* α-cristobalite SiO2(101) with 4.9 single silanols per nm², band of the antisymmetric C-H stretch of CH3 bonded to C (2 modes per cell) at the reacting site before the step O-Ru(EtCp)* + N2H4 → O-Ru(NHNH2)* + EtCpH (earlier: Ru(EtCp)(dmpd) binds at O-H and loses dmpd as Hdmpd; dmpd = 2,4-dimethylpentadienyl), 1.6 nm² cell: rev-vdW-DF2 average length of the bonds undergoing the stretching vibration 1.101 Å